| Compound | Space group | Theory | Remark | CaNi2Ga2–CaNi2Al2 mixing energy (I4/mmm endmembers as reference) [meV per atom] |
|---|---|---|---|---|
| Ca2Ni4Al3Ga | #21 | LDA | doubtful: it includes the strain energy of another functional's geometry | -0.634 |